DFT results

formula  space group  method  modulus of elasticity in shear [GPa]  Young's modulus E [GPa]
scandium zirconium carbide (ScZr2C3)  Immm  DFT-r2SCAN  138  337
intermetallic Gd2Mn2Ni5Cu3  Cmcm  DFT-r2SCAN  62  161